{"formula": "Ni3Se4", "sg": "P-1, no. 2", "xc": "DFT (r2SCAN)", "nickel 3d occupation number per atom": 8.6, "occupied Ni 3d band center relative to the Fermi level [eV]": -2.52, "selenium 4p occupation number per atom": 4.5, "occupied Se 4p band center relative to the Fermi level [eV]": -3.92}